First-principles data

Compound  Method  log10 of the forward rate constant in s⁻¹ at 200 °C  log10 of the forward rate constant in s⁻¹ at 300 °C  log10 of the forward rate constant in s⁻¹ at 400 °C  log₁₀(k_−1/s⁻¹), reverse step, per site with θ = 1 for each reacting adsorbate, T = 300 °C
the reaction RuCp(CO)2* → RuCp(CO)* + CO* on Ru(10-11)  harmonic transition-state theory on RPBE//rev-vdW-DF2  12.3  12.5  12.7  6.6